{"compound": "monoclinic Ni3Al4", "space_group": "C2/m, #12", "system": "(001) facet, 4.6 Å film", "method": "r2SCAN", "remark": "doubtful: it includes the strain energy of another functional's geometry", "γ_surf [J/m^2]": 1.6}
{"compound": "tetragonal HfTaNbC3", "space_group": "I4mm, #107", "system": "(110) facet, 4.5 Å film", "method": "PET-OMat-S (machine-learned potential)", "γ_surf [J/m^2]": 1.5}